Simulation summary

Task: estimate the r²SCAN+rVV10 result for La₄SiSbS₂ (P2/m).
Answer: average interband contribution to Im(ε) in the 800–2500 nm range 5.7

Task: estimate the DFT (r2SCAN) result for UGeSe (I4/mmm).
Answer: average interband contribution to Im(ε) in the 800–2500 nm range 27